DFT results

Task: estimate the DFT (r2SCAN) result for TlPa(BO3)2 [C2/c].
Answer: electron DOS effective mass 27 mₑ, effective density of states for electrons at T = 300 K 3.6e+21 cm⁻³, CB1–CB2 separation 0.00 eV, m_h 4.9 mₑ, hole DOS mass m_dh 8.4 mₑ and effective valence band density of states (300 K) 6.1e+20 cm⁻³

Q: What does r²SCAN+U give for rhombohedral InVF6 [R-3]?
A: The electron DOS effective mass is 28 mₑ, the effective density of states for electrons at T = 300 K is 3.8e+21 cm⁻³, the E(next same-spin CB) − E(lowest CB) is 1.25 eV, the separation between E_c↑ and E_c↓ is 1.23 eV, the m_h is 20 mₑ and the hole DOS mass m_dh is 19 mₑ.

Task: estimate the DFT (r2SCAN) result for orthorhombic FeSeS [Pmn21].
Answer: electron DOS effective mass 3.7 mₑ, effective density of states for electrons at T = 300 K 1.8e+20 cm⁻³, CB1–CB2 separation 0.00 eV, m_h 0.98 mₑ, hole DOS mass m_dh 1.6 mₑ and effective valence band density of states (300 K) 5e+19 cm⁻³

Task: estimate the DFT (r2SCAN) result for SrCu3Ti4O12 [Im-3].
Answer: electron DOS effective mass 6.6 mₑ, effective density of states for electrons at T = 300 K 4.3e+20 cm⁻³, E(next same-spin CB) − E(lowest CB) 0.03 eV, m_h 2.9 mₑ, hole DOS mass m_dh 7.4 mₑ and effective valence band density of states (300 K) 5.1e+20 cm⁻³